When ordered In0.5Ga0.5I3 [No. 5] (lattice fixed to that of InGaAt6) is calculated with PET-MAD-S 1.6+D3(BJ) (machine-learned potential) (remark: without LO-TO splitting), the highest-frequency Γ mode without LO–TO splitting is 178 cm^-1.

When CaZn2Ge2 [C2/m] (on the lattice of SrZn2Ge2) is calculated with DFT-PBEsol (remark: doubtful), the intrinsic resistivity at 300 K is 56 μΩ-cm.